| Formula | Space group | Method | Bulk modulus [GPa] |
|---|---|---|---|
| monoclinic Ba₃Sn₄Zn₂ | C2/m | r2SCAN | 39 |
| hexagonal C₆FLi₃N₆O₆Sr₂ | P6₃/m | r2SCAN | 71 |
| orthorhombic Nb₆PtTi | Amm2 | r2SCAN | 183 |
| orthorhombic Ga₂InNi | Cmcm | r2SCAN | 98 |
| orthorhombic BaLa₂S₄ | Cmcm | r²SCAN+rVV10 | 58 |
| Ag3NiSb3S8 | R-3m | r2SCAN | 72 |
| BAsO3 | P21/c | r²SCAN+rVV10 | 26 |
| cubic Cu₃Si (tricopper silicide) | Pm3̄n | r2SCAN | 164 |
| tetragonal Pt₉ZnZr₂ | P4/mmm | r2SCAN | 237 |
| cubic O₃SrTa | - | r2SCAN | 201 |
| monoclinic Al₂S₆SnSr | C2/c | r²SCAN+rVV10 | 56 |
| orthorhombic Ca₂MgRh₂ | Immm | r2SCAN | 68 |
| monoclinic Al₆CoFe₅ | P2/m | r2SCAN | 120 |
| cubic Ca₆Mg₂O | Fm3̄m | r2SCAN | 30 |
| monoclinic CoSbTe | P2/m | r2SCAN | 96 |
| monoclinic C₁₈H₈N₂ | P2₁/c | r²SCAN+rVV10 | 11 |